{"formula": "Zn3GeO4", "sg": "R3m", "xc": "vdW-DF-cx", "remark": "doubtful: the gap is so narrow that the bands may be inverted", "hole conductivity effective mass (directional harmonic mean) [m₀]": 3.229}
{"formula": "NiSc2TbC4", "sg": "C2/m", "xc": "PBE", "V/N [A^3/atom]": 12.1}
{"formula": "α-cristobalite SiO2", "sg": "P4_12_12", "case": "-1% uniaxial strain along [110]", "xc": "PBEsol", "calculated electronic band gap [eV]": 5.57, "observed": "unstrained SiO2 (amorphous, fused silica): band gap = 8.9 eV"}
{"formula": "Zr2LaNaO6", "sg": "P4/mmm", "xc": "r2SCAN", "remark": "doubtful", "average electron effective mass [m₀]": 0.62}